According to r2SCAN+rVV10, ThZrBi in C2/m has a density of 10.24 g/cm³, a formation energy with respect to competing phases of 117 meV atom⁻¹, a cohesive energy of 5.38 eV atom⁻¹ and a DOS at EF of 0.76 per eV per atom.